DFT results

Task: estimate the r2SCAN meta-GGA result for Mo-on-Al substitutional defect near the amorphous Al2O3/amorphous InGaZnO4 heterointerface (0.6 Å into the amorphous Al2O3 from interface 2, at a site bonded to 4 O) (remark: one site in one model; shallow levels aren't counted; includes a wider rearrangement of the stack).
Answer: stable charge across the gap of amorphous InGaZnO4 3 e